First-principles data

1. CoTiLiSi [F-43m], temperature: 900, bands: hse06, carriers: holes, doping: 19: phonons at Γ and the response to a field (r2SCAN) static permittivity, as AMSET was given it 34.6, polar phonon's effective energy 44 meV
2. GaZn2SbO6 [R3], temperature: 300, bands: hse06, carriers: electrons, doping: 19: phonons at Γ and the response to a field (r2SCAN) static permittivity, as AMSET was given it 16.1, polar phonon's effective energy 62 meV
3. AlCdCuTe3 [Cm]: phonons at Γ and the response to a field (r2SCAN+rVV10) static permittivity, as AMSET was given it 10.6, polar phonon's effective energy 23 meV
4. ZnCdO2 [P3m1]: phonons at Γ and the response to a field (r2SCAN) static permittivity, as AMSET was given it 11.4, polar phonon's effective energy 59 meV
5. GaNaSb4 [Pnma], temperature: 600, bands: hse06, carriers: electrons, doping: 19: phonons at Γ and the response to a field (r2SCAN+rVV10) static permittivity, as AMSET was given it 18.7, polar phonon's effective energy 14 meV
6. (Se4S2)(Se6)2 [P-1]: phonons at Γ and the response to a field (r2SCAN) static permittivity, as AMSET was given it 7.9, polar phonon's effective energy 17 meV
7. CuTlO [I41/a], temperature: 900, bands: hse06, carriers: electrons, doping: 19: phonons at Γ and the response to a field (r2SCAN+U) static permittivity, as AMSET was given it 12.7, polar phonon's effective energy 18 meV
8. Cu4CdZnO8 [I-4m2]: phonons at Γ and the response to a field (r2SCAN) static permittivity, as AMSET was given it 11.4, polar phonon's effective energy 33 meV
9. ZrBr2 [P63/mmc], temperature: 900, bands: hse06, carriers: holes, doping: 19: phonons at Γ and the response to a field (r2SCAN) static permittivity, as AMSET was given it 9.4, polar phonon's effective energy 30 meV
10. MgAg2GeTe4 [I-42m], temperature: 600, bands: hse06, carriers: electrons, doping: 19: phonons at Γ and the response to a field (r2SCAN) static permittivity, as AMSET was given it 12.4, polar phonon's effective energy 22 meV
11. Nb3Bi2Te5 [I-43m], temperature: 600, bands: hse06, carriers: holes, doping: 19: phonons at Γ and the response to a field (r2SCAN) static permittivity, as AMSET was given it 28.0, polar phonon's effective energy 19 meV
12. BiNb3SbTe5 [Fmm2], temperature: 600, bands: hse06, carriers: holes, doping: 19: phonons at Γ and the response to a field (r2SCAN+rVV10) static permittivity, as AMSET was given it 25.8, polar phonon's effective energy 20 meV
13. LiNbO3-type ZnGeO3 [R3c], temperature: 300, bands: hse06, carriers: electrons, doping: 19: phonons at Γ and the response to a field (r2SCAN) static permittivity, as AMSET was given it 17.9, polar phonon's effective energy 71 meV
14. Cu3La3Sb4 [I-43d], temperature: 300, bands: hse06, carriers: electrons, doping: 19: phonons at Γ and the response to a field (r2SCAN) static permittivity, as AMSET was given it 27.5, polar phonon's effective energy 17 meV
15. CdCu2P8 [P21/c], temperature: 300, carriers: holes, doping: 19: phonons at Γ and the response to a field (r2SCAN+rVV10) static permittivity, as AMSET was given it 18.1, polar phonon's effective energy 9 meV
16. Sn2Mg7Sb2 [Fd-3m], temperature: 300, bands: hse06, carriers: electrons, doping: 19: phonons at Γ and the response to a field (r2SCAN+rVV10) static permittivity, as AMSET was given it 20.9, polar phonon's effective energy 18 meV
17. Bi2Ca3Te6 [R-3m]: phonons at Γ and the response to a field (r2SCAN+rVV10) static permittivity, as AMSET was given it 28.0, polar phonon's effective energy 17 meV
18. Cu3CsO2 [P-3m1], temperature: 300, bands: hse06, carriers: holes, doping: 19: phonons at Γ and the response to a field (r2SCAN+U) static permittivity, as AMSET was given it 7.7, polar phonon's effective energy 11 meV
19. PdNiAg3NaO6 [R3c], temperature: 600, bands: hse06, carriers: electrons, doping: 19: phonons at Γ and the response to a field (r2SCAN) static permittivity, as AMSET was given it 14.4, polar phonon's effective energy 39 meV
20. Ga2AuCuTe4 [Pc], temperature: 600, bands: hse06, carriers: holes, doping: 19: phonons at Γ and the response to a field (r2SCAN) static permittivity, as AMSET was given it 14.4, polar phonon's effective energy 18 meV
21. Pb4SrSe5 [I4/m], temperature: 600, bands: hse06, carriers: electrons, doping: 19: phonons at Γ and the response to a field (r2SCAN+rVV10) static permittivity, as AMSET was given it 92.2, polar phonon's effective energy 18 meV
22. PtTiSi [F-43m], temperature: 300, bands: hse06, carriers: holes, doping: 19: phonons at Γ and the response to a field (r2SCAN) static permittivity, as AMSET was given it 21.5, polar phonon's effective energy 37 meV
23. BaGe2P2 [P42mc], temperature: 300, bands: hse06, carriers: holes, doping: 19: phonons at Γ and the response to a field (r2SCAN+rVV10) static permittivity, as AMSET was given it 17.9, polar phonon's effective energy 21 meV
24. HgSr2As2 [Cmc21]: phonons at Γ and the response to a field (r2SCAN+rVV10) static permittivity, as AMSET was given it 19.4, polar phonon's effective energy 20 meV